First-principles data

DFT (PBEsol) predicts that the (11-20) surface of Ir2CoZn (R3m) (5.4 Å film) has a work function of 4.85 eV.
DFT (r2SCAN) gives the (010) surface of orthorhombic Ru4Ni (Immm) (5.5 Å thick film) a work function of 4.89 eV.
hybrid DFT (HSE06) gives the (11-20) surface of Sc2SnN (R-3m) (9.8 Å film) a work function of 3.00 eV.
SCAN+rVV10 gives a 2D form of trigonal LaGeI (P-3m1) (2-layer) (remark: doubtful) a work function of 4.20 eV.
r²SCAN+SOC gives a (001) slab of Ti2Rh3 (thickness ≈ 8 Å) a work function of 4.32 eV.
HSE12 predicts that the (111) surface of cubic Sc6Sn2N (Fm-3m) (15.4 Å thick film) has a work function of 3.86 eV.
DFT (r2SCAN) predicts that the (110) surface of cubic CrIrGa2 (Fm-3m) (8.5 Å thick film) has a work function of 4.86 eV.
hybrid DFT (HSE06) predicts that the (010) surface of monoclinic CaZr5N6 (C2/m) (4.9 Å thick film) (remark: doubtful) has a work function of 2.83 eV.
DFT-LDA predicts that the (10-10) surface of hexagonal CaCuAs (P-62m) (17.5 Å thick film) (remark: doubtful) has a work function of 2.50 eV.
hybrid DFT (HSE06) gives the (010) surface of orthorhombic Pu (Fddd) (6.9 Å thick film) a work function of 3.19 eV.
v2-sregTM predicts that the (110) surface of In2GaSb3 (C2/m) (8.6 Å film) has a work function of 4.46 eV.
DFT (PBEsol) gives substitutional I on the Se site in a sheet of PtSSe (site fraction 1/12) (remark: doubtful) a work function of 5.03 eV.